crystal	symmetry	system	functional	remark	result
SnSi3	P3m1	As substituting for Sn (site 2 of 2), 1 in 8	BLYP	-	DOS within ~0.4 eV of EF 0.162 states/eV per atom
Nb-Fe-Ir-Al compound NbFeIrAl	F-43m	neutral niobium-site vacancy, 32 atoms/cell	r2SCAN	-	DOS within ~0.4 eV of EF 0.479 states/eV per atom; spin polarization near EF 20.43 %; total spin moment ms of the cell 11.53 μB; largest atomic spin magnetic moment 2.538 μB
PuReB₂ (plutonium rhenium boride)	Pnma	neutral boron-site vacancy, 32 atoms/cell	BEEF-vdW	-	DOS within ~0.4 eV of EF 1.336 states/eV per atom; spin polarization near EF -0.53 %; total spin moment ms of the cell 0.293 μB; largest atomic spin magnetic moment 4.577 μB
Ta-Nb-Cu-Al compound TaNbCu₃Al₃	P4mm	neutral aluminum-on-niobium antisite, 32 atoms/cell	AM05	-	DOS within ~0.4 eV of EF 0.492 states/eV per atom
SnPd₇Te₈ (tin palladium telluride)	P2/m	middle pair	r2SCAN	-	DOS within ~0.4 eV of EF 0.524 states/eV per atom
PtCoO₂ (platinum cobalt oxide)	R-3m	tellurium substituting for cobalt, 1 out of 7	HSE06	doubtful: the average over energy may be far from the value at the Fermi level itself, and can even change the other way	DOS within ~0.4 eV of EF 0.246 states/eV per atom
Sn3Te2S2	P-1	Bi substituting for Te, 1 in 10	rev-vdW-DF2	-	DOS within ~0.4 eV of EF 0.371 states/eV per atom
Y₃NiIn₃Si₂ (yttrium nickel indium silicide)	P31m	neutral yttrium-on-indium antisite, 27 atoms/cell	PBEsol	-	DOS within ~0.4 eV of EF 0.497 states/eV per atom
Mg₃Y₃PtCuAl	P3	-	OFR2	-	DOS within ~0.4 eV of EF 0.696 states/eV per atom
Ru-Pd-Ga-Al compound RuPdGaAl	F-43m	tin substituting for gallium, 1 out of 8	HSE06	-	DOS within ~0.4 eV of EF 0.319 states/eV per atom
Ti5Ge3O	P63/mcm	V substituting for Ti (8-fold site), 1 in 20	PBEsol	-	DOS within ~0.4 eV of EF 0.559 states/eV per atom
Fe₁₁Si₅ (iron silicide)	Pm-3m	antimony substituting for silicon (site 2 of 3), 20% Sb-doped	PBEsol	-	DOS within ~0.4 eV of EF 0.830 states/eV per atom; spin polarization near EF 20.52 %; total spin moment ms of the cell 13.57 μB; largest atomic spin magnetic moment 2.689 μB